A (10-11) slab of trigonal Rh12GaSb11Se12 (P3, no. 143) was studied in RPBE, where its ΔE_H (RPBE) equals -0.04 eV. A (001) slab of triclinic Au6Pd17Ti3Mg2 (P-1, no. 2) (slab: large) was studied in RPBE, where its ΔE_H (RPBE) equals -0.08 eV, its OH adsorption energy (RPBE) equals 1.21 eV and its RPBE ΔΔE_ads (H − OH) equals -1.29 eV.